DFT results

Si(100)-(2×1), with one F on each dimer atom, etch step (*Si)2(*SiF)SiF + HF(g) → (*Si)2SiF2 + *SiHF (HF breaking the Si-Si dimer bond; biaxially strained by -2%), 1.14 nm² cell by r²SCAN+rVV10 → ZPE correction to E$_{a}$ (adsorbed state → TS) -0.07 eV, ZPE(TS) − ZPE(separated reactants) -0.01 eV, ZPE correction to the reactant adsorption energy 0.06 eV, ΔZPE_rxn (separated reactants → product) 0.05 eV